First-principles data

Formula; Space group; System; Method; Remark; Result
CaCu3S3; R-3; neutral S vacancy, 28-atom cell; HSE06; -; density of electronic states g(E) within roughly 0.4 eV on either side of the Fermi level 0.339 states/eV per atom
monoclinic Br1 S5 Sn3 Te2 Zr1; Cm; near configuration; PBEsol; -; density of electronic states g(E) within roughly 0.4 eV on either side of the Fermi level 0.276 states/eV per atom
cubic intermetallic Au3In; Pm-3m; neutral indium monovacancy (VIn), 32-atom host supercell; r²SCAN; doubtful; density of electronic states g(E) within roughly 0.4 eV on either side of the Fermi level 0.298 states/eV per atom
orthorhombic intermetallic MnPd2Au3Ni6; Pmm2; -; BLYP; -; "density of electronic states g(E) within roughly 0.4 eV on either side of the Fermi level 1.356 states/eV per atom; spin polarization near E_F -42.16 %; maximum site-projected spin moment 3.273 μB"
rhombohedral S1 Sb1 Sc2; R3m; neutral scandium monovacancy (VSc) (site 2 of 2), 28-atom host supercell; LAK; -; density of electronic states g(E) within roughly 0.4 eV on either side of the Fermi level 0.530 states/eV per atom
Au3In4Bi3; P3m1; Zn substituting for Au (next to 3 Au and 4 In), 1 in 9; r²SCAN; -; density of electronic states g(E) within roughly 0.4 eV on either side of the Fermi level 0.381 states/eV per atom
monoclinic LiAg3Ru2O6 (lithium silver ruthenium oxide); C2/m; -; r²SCAN; -; "density of electronic states g(E) within roughly 0.4 eV on either side of the Fermi level 0.223 states/eV per atom; spin polarization near E_F -98.86 %; maximum site-projected spin moment 1.318 μB"
tetragonal In2CuMnS4 (indium copper manganese sulfide); I-42m; substitutional aluminum impurity at the manganese site (AlMn), 1/4 substitution; HSE06; -; "density of electronic states g(E) within roughly 0.4 eV on either side of the Fermi level 0.230 states/eV per atom; spin polarization near E_F -14.10 %; total magnetic moment per cell 11.71 μB; maximum site-projected spin moment 4.238 μB"
CoAl3; P-3m1; -; r²SCAN+rVV10; -; "density of electronic states g(E) within roughly 0.4 eV on either side of the Fermi level 0.470 states/eV per atom; spin polarization near E_F -26.55 %; maximum site-projected spin moment 1.016 μB"
tetragonal PbOsO3 (lead osmium oxide); I41/amd; neutral osmium monovacancy (VOs), 40-atom host supercell; HSE06; -; density of electronic states g(E) within roughly 0.4 eV on either side of the Fermi level 0.432 states/eV per atom
monoclinic intermetallic SrYPt2Ga2; C2/m; -; HSE12s; -; density of electronic states g(E) within roughly 0.4 eV on either side of the Fermi level 0.511 states/eV per atom
tetragonal Ge5 Te1 Y8; I-4; -; MS-PBEl; -; density of electronic states g(E) within roughly 0.4 eV on either side of the Fermi level 0.669 states/eV per atom